Simulation summary

Crystal & Case & Functional & B–N distance (bond formed in the reaction) [Å] & Mayer bond order of the B–N bond formed in the reaction \\
\hline
transition state of the gas-phase ligand exchange Ta(N(CH3)2)5 + BH3 → TaH(N(CH3)2)4 + BH2N(CH3)2 & spin multiplicity 1, reaction step 2/2 & ωB97X-D3(BJ) & 1.42 & 1.26 \\